Simulation summary

Calculations on titanium interstitial in amorphous Pd80Si20 (relaxed from the largest voids, mean over sites) with RPBE on r2SCAN geometries (remark: the same calculation in r2SCAN missed its lab check; a learned potential made the glass; other atoms move most in some hops; single hops understate the barrier to diffusion) yield a min Em (single hop) of 0.69 eV. Calculations on hafnium interstitial in amorphous TiSi (relaxed from the largest voids, mean over sites) with RPBE on r2SCAN geometries (remark: the same calculation in r2SCAN missed its lab check; a learned potential made the glass; single hops understate the barrier to diffusion) yield a min Em (single hop) of 1.90 eV and a solution energy at the saddle point of the lowest-barrier hop, relative to bulk Hf of 1.72 eV. Calculations on an extra Si atom in amorphous Pd80Si20 (relaxed from the largest voids, mean over sites) with RPBE on r2SCAN geometries (remark: the same calculation in r2SCAN missed its lab check; a learned potential made the glass; some hops end in hardly any well; single hops understate the barrier to diffusion) yield a min Em (single hop) of 0.46 eV. With PBEsol on r2SCAN geometries, we obtain for magnesium interstitial in amorphous WSi2 (relaxed from the largest voids, mean over sites) (remark: the same calculation in r2SCAN missed its lab check; a learned potential made the glass; other atoms move most in some hops; single hops understate the barrier to diffusion) a min Em (single hop) of 1.19 eV and a solution energy at the saddle point of the lowest-barrier hop, relative to bulk Mg of 1.20 eV. Calculations on silver interstitial in amorphous Ru72B28 (relaxed from the largest voids, mean over sites) with r2SCAN (remark: this method missed its lab check; a learned potential made the glass; single hops understate the barrier to diffusion) yield a min Em (single hop) of 2.12 eV. With RPBE on r2SCAN geometries, we obtain for lanthanum interstitial in amorphous Cu50Ta50 (relaxed from the largest voids, mean over sites) (remark: the same calculation in r2SCAN missed its lab check; a learned potential made the glass; other atoms move most in some hops; single hops understate the barrier to diffusion) a min Em (single hop) of 1.13 eV. With r2SCAN, we obtain for gallium interstitial in amorphous W4N (relaxed from the largest voids, mean over sites) (remark: this method missed its lab check; a learned potential made the glass; the glass settled further at some sites; single hops understate the barrier to diffusion) a min Em (single hop) of 1.43 eV and a solution energy at the saddle point of the lowest-barrier hop, relative to bulk Ga of 2.18 eV. With RPBE on r2SCAN geometries, we obtain for beryllium interstitial in amorphous ZrB2 (relaxed from the largest voids, mean over sites) (remark: the same calculation in r2SCAN missed its lab check; a learned potential made the glass; single hops understate the barrier to diffusion) a min Em (single hop) of 1.45 eV and a solution energy at the saddle point of the lowest-barrier hop, relative to bulk Be of 1.14 eV.